Measurements on unstrained Ag2ZnSiS4 (monoclinic, Pc) find a band gap of 3.28 eV (direct). We ran hybrid DFT (HSE06) on Ag2ZnSiS4 (Pc) (-1% uniaxial strain along [001]) and found that its calculated VBM–CBM gap is 2.93 eV.

We ran DFT-PBEsol on ReSn2S2Se4 (P3m1) and found that its calculated VBM–CBM gap is 0.00 eV.